Simulation summary

| formula | system | method | rise of the GeF (at 15.45 fs) [Å] | rise of the GeF (at 32.18 fs) [Å] | rise of the GeF (at 51.3 fs) [Å] | rise of the GeF (at 74.18 fs) [Å] | rise of the GeF (at 100.33 fs) [Å] | rise of the GeF (at 129.75 fs) [Å] |
|---|---|---|---|---|---|---|---|---|
| bare p(2×2) buckled-dimer (100) surface of germanium modified by adding 4.7 fluorine atoms per square nanometer | recoil ejection of GeF from the surface, single trajectory, recoil energy 6.046 eV, whole GeF group kicked along the outward surface normal, 3 Ge–Ge bonds to the surface, group's Ge atom 1.64 Å below the topmost atom, 1.28 nm² cell, 0 K | r2SCAN molecular dynamics | 0.54 | 1.05 | 1.53 | 2.03 | 2.53 | 3.02 |